Computed values

Crystal  System  Method  Remark  +1/0 trap level above the valence band edge of amorphous InGaZnO4 [eV]
interstitial O near the a-SiO2/a-InGaZnO4 interface (model 2)  in a-InGaZnO4, 1.1 Å from interface 2, bonded to 2 In + 1 Zn for q = +2 and 2 In + 1 Zn for q = -2  r2SCAN  one site in one model; the glass itself may hold the carrier; the defect moves or rebonds away from this site; the same calculation in HSE06 missed its lab check  0.26